compound; case; method; theoretical band gap [eV]
MoO3; 2D slab, in-plane εxx = εyy = +2.4%; HSE06@PBE; 3.63